First-principles data

According to r2SCAN meta-GGA, Mg3IrCu2In3 (space group P-62m) has a plasma frequency of 5.00 eV, a rms Fermi velocity of 7.21 ×10⁵ m/s, a resistivity times mean free path of 15.8 ×10⁻¹⁶ Ω m², a lowest plasma frequency of 4.20 eV, a highest plasma frequency of 5.35 eV and a resistivity times mean free path along best axis of 14.3 ×10⁻¹⁶ Ω m².
At the r2SCAN+U level, Tl6NpCl12 (space group P-1) shows an energy of formation of -1.4 eV/atom.
At the r2SCAN meta-GGA level, Fe3Co (space group Immm) shows a volume of 12 Å³/atom.
According to r2SCAN meta-GGA, Ba5SrCa5 (space group P-6m2) has an electrons per atom (filled shells, Ba 5p) of 6.0 and a band centre from the Fermi level (filled shells, Ba 5p) of -14.87 eV.
According to r2SCAN meta-GGA, EuCo2P2 (space group I4/mmm) has a band centre from the Fermi level (filled shells, P 3p) of -4.57 eV.
At the r2SCAN meta-GGA level, BaMg2RhZn (space group P4/mmm) shows a wavelength (dip in reflectance) of 470 nm and a reflectance (dip in reflectance) of 37 %.
At the r2SCAN meta-GGA level, Hf2TiO6 (space group P42/mnm) shows a quadrupole coupling size (Ti) of 11.6 MHz and a highest NQR line (Ti) of 2.44 MHz.
According to r2SCAN meta-GGA, YRuCuSi2 (space group I-4m2) has an interband ε2 (3 eV) of 8.7 and an interband ε2 (5 eV) of 7.3.
At the r2SCAN meta-GGA level, Sc6Rh7Ga16 (space group Fm-3m) shows a reflectance (450 nm) of 44 %, a reflectance (550 nm) of 52 %, a reflectance (633 nm) of 50 % and a reflectance (650 nm) of 50 %.
According to r2SCAN meta-GGA, Mg5Pt4Au (space group P4/mmm) has a mean Bader basin volume (Mg) of 5.2 Å³, a mean Bader basin volume (Pt) of 26.3 Å³ and a mean Bader basin volume (Au) of 27.1 Å³.
At the r2SCAN+rVV10 level, CsKGeS3 (space group C2/m) shows an electron density of states mass of 1.3 m_e, an effective density of conduction states at 300 K of 3.7e+19 per cm³, a distance to the next conduction band of 0.78 eV, a hole mass of 4.0 m_e, a hole density of states mass of 4.8 m_e and an effective density of valence states at 300 K of 2.6e+20 per cm³.
At the r2SCAN+rVV10 level, Na2SrGeI6 (space group R3) shows a volume of 38 Å³/atom.